First-principles data

compound  space group  case  functional  result  experimental value
K2InBiCl6  R3  +1.12% shear strain between [11-20] and [0001]  DFT (r2SCAN)  strain energy 0.090 meV per atom; shear stress σs 0.076 GPa  -
BaZrO3  C2221  on the lattice of BaTiO3  GW (G₀W₀@PBEsol)  computed band gap 4.62 eV  unstrained BaZrO3 (cubic perovskite, Pm-3m): band gap 5.3 eV
IrRh  P-6m2  -  DFT-LDA  computed band gap 0.00 eV  -
HfZrNi4Cu6  Immm  -  DFT (r2SCAN)  computed band gap 0.00 eV  -